First-principles data

r2SCAN+rVV10 gives the BaSnO3(110)/ZnWO4(110) interface a work of separation W_sep of 1.55 J/m², a minimum distance across the interface d_min of 1.81 Å and an interfacial dipole of -0.689 eV.
r2SCAN+rVV10 predicts that I-42d CuAlSe2(101) on Fm-3m CaF2(111), fit 2 has a work of separation W_sep of 0.572 J/m², a minimum distance across the interface d_min of 1.70 Å and an interfacial dipole of 1.69 eV.
r2SCAN+rVV10 predicts that Ag(111) on S-ended Ti2SC(0001) (211 MAX structure) has a work of separation W_sep of 1.52 J/m², a work of adhesion (limited to the metal's work of cohesion) of 1.52 J/m², a Young's contact angle of 76.9 deg and an interface distance d_int of 2.41 Å.
r2SCAN+rVV10 predicts that the WB(001)/bcc W(100) interface has a work of separation W_sep of 6.35 J/m², a minimum distance across the interface d_min of 2.37 Å and a contact potential difference V_CPD of 0.414 eV.
r2SCAN+rVV10 predicts that Cr(110)/VN(110) has a work of separation W_sep of 4.19 J/m², a work of adhesion (limited to the metal's work of cohesion) of 4.19 J/m², a Young's contact angle of 70.3 deg and an interface distance d_int of 1.79 Å.
r2SCAN+rVV10 predicts that F-43m BeS(110) on I4/mmm BaO2(001) has a work of separation W_sep of 0.447 J/m², a minimum distance across the interface d_min of 1.59 Å and an interfacial dipole of 1.18 eV.
r2SCAN+rVV10 predicts that bilayer CdSeO3(H2O) has an ideal work of separation of 0.242 J/m², a shear stiffness of 19.7 GPa/nm and a van der Waals gap (nucleus to nucleus) of 2.29 Å.
r2SCAN+rVV10 gives Im-3m Cr(100) on Fm-3m LiBr(100) (remark: this method failed a lab check: work of separation) a work of separation W_sep of 0.472 J/m².